DFT results

Crystal; Case; Functional; Height h of Mg above the top atoms of the bare surface [Å]; Shift of Mg from its lattice site [Å]; Minimum Mg–Si interatomic distance [Å]; Minimum Mg–Ti interatomic distance [Å]; Bader effective charge of Mg [e]; Maximum host-atom displacement [Å]
substitutional Mg at a top-layer Si site of the Si/Ti-terminated TiSi(210) surface; axes b < c < a; rev-vdW-DF2; 0.73; 0.73; 2.66; 2.87; 0.64; 0.14